Calculated properties

When an O atom (bonded to 2 Ga and 1 Zn; 3.49 Å from the defect) at an O vacancy (charge 0; the missing O was bonded to 3 In and 1 Ga; nearest metals In at 1.5 Å, In at 2.1 Å, In at 2.4 Å, Ga at 2.8 Å and In at 3.7 Å) in amorphous InGaZnO₄ quenched at 270 K/ps is calculated with HSE06 on r²SCAN geometries (remark: such values missed their lab check; a learned potential made the glass), the ¹⁷O C_Q is 3.92 MHz.